DFT (PBEsol) predicts that a (100)-oriented surface of tetragonal UPS (P4/nmm) (11.1 Å film) has a mean nearest-neighbour distance of 2.619 Å, a film thickness (nucleus to nucleus) of 9.545 Å and a shortest nearest-neighbor distance of 2.501 Å.

HSE06+D3 predicts that a sheet of monoclinic AsSeCl (P21/m) (1 layer) has a mean nearest-neighbour distance of 2.523 Å, a distance between the outermost atomic planes of 3.375 Å, a lattice parameter a of 3.718 Å and a unit cell dimension b of 6.470 Å.

DFT (r2SCAN) gives the (100) surface of Hf2Sn (I4/mcm) (13.6 Å film) a mean nearest-neighbour distance of 2.827 Å, a film thickness (nucleus to nucleus) of 11.61 Å and a shortest nearest-neighbor distance of 2.766 Å.

DFT (r2SCAN) gives a (001)-oriented surface of triclinic Cu3Nb2O8 (P-1) (5.8 Å film) (remark: not the ground state) a mean nearest-neighbour distance of 1.850 Å, a film thickness (nucleus to nucleus) of 5.017 Å and a shortest nearest-neighbor distance of 1.820 Å.

DFT (r2SCAN) predicts that the (10-10) surface of PtCu4Ga (P-3m1) (7.2 Å film) has a mean nearest-neighbour distance of 2.476 Å, a film thickness (nucleus to nucleus) of 5.187 Å and a shortest nearest-neighbor distance of 2.449 Å.

DFT (PBEsol) predicts that a (110)-oriented surface of orthorhombic Fe2CoPtB2 (Fmm2) (3.7 Å film) has a mean nearest-neighbour distance of 2.004 Å, a film thickness (nucleus to nucleus) of 2.393 Å and a shortest nearest-neighbor distance of 1.851 Å.

DFT (r2SCAN) predicts that a (100)-oriented surface of monoclinic Ti2TaAl9 (C2/m) (6.8 Å film) has a mean nearest-neighbour distance of 2.678 Å, a film thickness (nucleus to nucleus) of 4.879 Å and a shortest nearest-neighbor distance of 2.653 Å.

DFT (r2SCAN) gives the (11-20) surface of TiZnGa (P63/mmc) (8.4 Å film) a mean nearest-neighbour distance of 2.574 Å, a film thickness (nucleus to nucleus) of 6.754 Å and a shortest nearest-neighbor distance of 2.388 Å.

HSE06+D3 gives a sheet of rhombohedral La2GeI2 (R-3m) (1 layer) a mean nearest-neighbour distance of 3.167 Å, a distance between the outermost atomic planes of 7.450 Å and a lattice parameter a of 4.476 Å.

DFT (PBEsol) gives a (100)-oriented surface of monoclinic Pt2Ni5 (C2/m) (7.9 Å film) a mean nearest-neighbour distance of 2.444 Å, a film thickness (nucleus to nucleus) of 7.116 Å and a shortest nearest-neighbor distance of 2.390 Å.

DFT (r2SCAN) gives a (010)-oriented surface of orthorhombic SrAgAl2Si (Imm2) (4.4 Å film) a mean nearest-neighbour distance of 2.678 Å, a film thickness (nucleus to nucleus) of 2.698 Å and a shortest nearest-neighbor distance of 2.501 Å.

DFT (r2SCAN) gives a (10-10)-oriented surface of hexagonal VFeSb (P63/mmc) (11.3 Å film) a mean nearest-neighbour distance of 2.593 Å, a film thickness (nucleus to nucleus) of 10.55 Å and a shortest nearest-neighbor distance of 2.541 Å.

DFT (r2SCAN) gives a (101)-oriented surface of tetragonal CaMg5La4 (P4/mmm) (15.4 Å film) a mean nearest-neighbour distance of 3.403 Å, a film thickness (nucleus to nucleus) of 14.83 Å and a shortest nearest-neighbor distance of 3.346 Å.

DFT (PBEsol) predicts that the (100) surface of TeSe5 (C2) (15.8 Å film) has a mean nearest-neighbour distance of 2.450 Å, a film thickness (nucleus to nucleus) of 14.34 Å and a shortest nearest-neighbor distance of 2.325 Å.

hybrid DFT (HSE06) predicts that a (001)-oriented surface of orthorhombic Cd2SiO4 (Fddd) (5.9 Å film) has a mean nearest-neighbour distance of 1.819 Å, a film thickness (nucleus to nucleus) of 4.591 Å and a shortest nearest-neighbor distance of 1.637 Å.

DFT (r2SCAN) gives the (010) surface of Zr2IrZn (P21/m) (8.6 Å film) a mean nearest-neighbour distance of 2.659 Å, a film thickness (nucleus to nucleus) of 6.893 Å and a shortest nearest-neighbor distance of 2.587 Å.

DFT (r2SCAN) gives a (11-20)-oriented surface of rhombohedral FePt2Au (R-3m) (6.9 Å film) a mean nearest-neighbour distance of 2.600 Å, a film thickness (nucleus to nucleus) of 5.694 Å and a shortest nearest-neighbor distance of 2.509 Å.

DFT (r2SCAN) gives a (101)-oriented surface of tetragonal VW2Cr3 (P4/mmm) (11.2 Å film) a mean nearest-neighbour distance of 2.490 Å, a film thickness (nucleus to nucleus) of 10.04 Å and a shortest nearest-neighbor distance of 2.385 Å.

DFT (r2SCAN) gives a (11-20)-oriented surface of trigonal Ti2N (P-31m) (10.2 Å film) a mean nearest-neighbour distance of 2.036 Å, a film thickness (nucleus to nucleus) of 9.046 Å and a shortest nearest-neighbor distance of 1.932 Å.

DFT (PBEsol) predicts that a (0001) film of V (about 11 Å thick, with Nb for the outermost V) has a mean nearest-neighbour distance of 2.493 Å, a distance between the outermost atomic planes of 10.04 Å and a substituent–host NN distance in the slab of 2.502 Å.

DFT (r2SCAN) predicts that a (110)-oriented surface of tetragonal Hf3Zn2 (P4/mmm) (4.6 Å film) has a mean nearest-neighbour distance of 2.811 Å, a film thickness (nucleus to nucleus) of 2.436 Å and a shortest nearest-neighbor distance of 2.772 Å.

DFT (r2SCAN) predicts that a (010)-oriented surface of monoclinic CuCd2GaS4 (Cm) (3.9 Å film) has a mean nearest-neighbour distance of 2.260 Å, a film thickness (nucleus to nucleus) of 3.143 Å and a shortest nearest-neighbor distance of 2.195 Å.

DFT (PBEsol) predicts that a (001) film of LuVO4 (about 8 Å thick (on the ordered crystal's own axes), with S for the outermost O) has a mean nearest-neighbour distance of 1.918 Å, a distance between the outermost atomic planes of 8.270 Å and a substituent–host NN distance in the slab of 2.118 Å.

DFT (r2SCAN) gives the (11-20) surface of BaAgSi (P63/mmc) (10.9 Å film) a mean nearest-neighbour distance of 2.792 Å, a film thickness (nucleus to nucleus) of 8.912 Å and a shortest nearest-neighbor distance of 2.463 Å.